Q: What does HISS give for substitutional F at the O site in low-density amorphous InGaZnO4 (ρ = 5.53 g/cm³) (O site, originally CN = 3 with r(O–Ga) = 1.81, 1.90 Å and r(O–In) = 2.14 Å) (remark: a learned potential made the glass; not checked against measurements; one site in one model)?
A: The reaction energy for filling the oxygen vacancy with ½F2 (charge state 0 → +1, Fermi level at the CBM, negative if favorable) is -4.59 eV and the reaction energy for filling the oxygen vacancy with ½F2 (charge state +2 → +1, Fermi level at the CBM, negative if favorable) is -4.80 eV.